First-principles data

* double perovskite LuNbO6Sr2(010) surface, 5.8 Å thin film: r2SCAN+D3(BJ) valence band maximum below the vacuum level 4.93 eV